Calculated properties

The reaction SiPh(OMe)3 → SiPh(OMe)2* + OMe* (SiPh(OMe)3 = trimethoxy(phenyl)silane) on amorphous HfO₂ with 6.7 OH/nm² (1.19 nm² cell) was studied in ωB97M-V//r2SCAN+rVV10 (remark: r2SCAN+rVV10 missed its lab check on barriers; a lower path may exist; a proton moves first, over the path's highest saddle; one patch of a glass that a learned potential made; other bonds change too), where its transition-state energy (relative to the separated reactants, after a proton's move) equals -1.64 eV.
Chlorine incorporated on the carbon sublattice in 3C-SiC in F4̄3m (3C polytype, charge +2, spin 1/2, about Td symmetry, nucleus: Si with 4 C at 1.87 to 1.90 Å, 3.13 Å from the atom with the most spin, mean of 12 alike) was studied in hybrid DFT (HSE06) (remark: the cell is far too small for this state), where its Voronoi atomic spin population ρ equals 0.011 electrons, its p contribution to the site's PAW-sphere spin magnetisation equals 0.002 electrons and its d contribution to the site's PAW-sphere spin magnetisation equals 0.001 electrons.
Within DFT (r2SCAN), an O atom (bonded to 1 In and 2 Ga; 3.02 Å from the defect) at an O vacancy (charge +2; the missing O was bonded to 2 In, 1 Ga and 1 Zn; nearest metals Zn at 2.2 Å, In at 2.5 Å, In at 2.6 Å, Ga at 3.0 Å and Ga at 3.3 Å) in low-density a-InGaZnO₄ (ρ = 5.53 g/cm³) (remark: such values missed their lab check; a learned potential made the glass; includes a lasting rearrangement of the glass) is found to have a C_Q(¹⁷O) of 5.76 MHz and an EFG tensor asymmetry of 0.27.
Within optB88-vdW//rev-vdW-DF2, CH₃NC(CH₂)NCH₃ on the silicon-terminated IrSi(011) surface, Miller index referred to axes b < a < c (remark: the same calculation in rev-vdW-DF2 missed its lab check) is found to have a reaction energy to form it from the gases CH₄, NH₃ and H₂ of 3.39 eV.
Within DFT (PBEsol), Ag_6 cluster on TiN(111) with NH at 100% of the next-layer N sites (unreacted with the surface) (remark: the same calculation in r2SCAN+rVV10 missed its lab check; a larger cell may hold a lower, longer shape; an idealized termination) is found to have an energy of the heaped or upright form less the flat-lying form of -0.11 eV.
Within r2SCAN+rVV10, oxygen-deficient m-Hf₀.₇₅Zr₀.₂₅O₂, S.G. P21/c, 3.12% of the oxygen sublattice vacant without charge compensation (stress-free, one quasi-random Hf24Zr8O62 cell) (remark: not checked against measurements) is found to have a Hill average of the bulk modulus, KH of 174 GPa and a Hill average of the shear modulus, μH of 99 GPa.
Ga on Si's site in α-quartz SiO2 in P3221 (in its lowest form at each charge) was studied in HSEsol (remark: not checked against measurements), where its (+1/0) CTL above the VBM equals 0.14 eV, its linear pressure coefficient of ε(+1/0) − E_VBM equals 16 meV/GPa and its pressure derivative of the (+1/0) level depth below the conduction-band minimum equals 88 meV/GPa.
The silver interstitial in β-Si₃N₄ in P6₃/m (in its lowest form at each charge) was studied in DFT (r2SCAN) (remark: not checked against measurements), where its relaxation volume (charge state +1, electron reservoir at the VBM) equals 4.1 Å3, its relaxation volume in charge state +1 with the Fermi level at the conduction band minimum equals 6.5 Å3, its ∂E^f/∂ε_biax, (001) plane, tensile ε > 0, q = +1, EF = VBM equals -168 meV/% and its dE^f/dε under [100] uniaxial tension, charge state +1, EF = EV equals -49 meV/%.
amorphous solid W₇₂Si₁₈N₁₀ (melt-quenched) was studied in DFT (PBEsol) (remark: a learned potential made the glass), where its smallest distance between two nitrogen atoms equals 2.50 angstrom, its d_min(N–Si) equals 1.77 angstrom, its d_min(N–W) equals 1.94 angstrom, its smallest distance between two silicon atoms equals 2.29 angstrom, its d_min(Si–W) equals 2.36 angstrom and its smallest distance between two tungsten atoms equals 2.50 angstrom.
Al-doped Σ11 (332)[11̄0] symmetric tilt grain boundary in fcc Cu (substituting for Cu 1.4 Å from the boundary plane, one solute atom per 1.20 nm²) was studied in DFT (r2SCAN) (remark: this method missed its lab check), where its solute binding energy relative to a substitutional site in bulk Cu, negative if bound equals -0.03 eV.
Within HSE06 ΔSCF on r2SCAN geometries, the carbon interstitial in monoclinic Ga₂O₃ (charge +4, atom: Ga with 6 O at 1.84 to 2.36 Å, 2.6 Å from the defect) (remark: such values missed their lab check, which had only other elements) is found to have a Ga 2p binding energy shift with respect to the corresponding site in the pristine bulk of 2.37 eV and a Ga 2p binding energy minus its site-averaged value in the defect-free lattice of 2.33 eV.
Cl at the Mo(110)/β-Si₃N₄(0001) coincidence interface (one solute atom per 1.05 nm², matched at 15:2 surface cells, rotated by 19.5°, Si3N4 strained by 3.6% and 1.5%) was studied in DFT (PBEsol) (remark: not checked against measurements; an idealized interface, with no sites tried inside the Si3N4), where its minimum segregation energy over all sites, relative to a substitutional site in bulk Mo (negative if bound) equals -2.95 eV.